DFT results

We ran harmonic transition-state theory on r2SCAN+rVV10//rev-vdW-DF2 on CHCHCHCHCHCH(ads) → CHCHCHCHCHC(ads) + H(ads) on the Pt(111) surface (remark: the same calculation in rev-vdW-DF2 missed its lab check on barriers) and found that its log10 of the forward rate constant in s⁻¹ (200 °C) is 7.6, its log10 of the forward rate constant in s⁻¹ (300 °C) is 8.5, its log10 of the forward rate constant in s⁻¹ (400 °C) is 9.2 and its log10 of the backward rate constant in s⁻¹ (300 °C, per site at unit coverages) is 5.3.

When solid Cd(C6H16N2)(hfac)2 (C6H16N2 has SMILES CCN(CC)CCN) (molecular crystal, space group Pbca, 8 formula units per primitive cell, an ordered model of a disordered crystal) is calculated with rev-vdW-DF2, the density is 1.876 g/cm³, the shortest lattice constant is 11.090 Å, the middle lattice constant is 14.888 Å and the longest lattice constant is 27.558 Å.